Task: estimate the r2SCAN+rVV10 result for RbMnBi [P4/nmm].
Answer: E above hull 0.0 meV/atom, E_coh per atom 2.66 eV/atom, D_calc 5.88 g/cc and formation energy per atom including spin-orbit coupling -0.356 eV/atom

Q: What does DFT-r2SCAN give for K₃NpO₂F₅ [I4₁/a]?
A: The μ_0M_s is 0.063 T.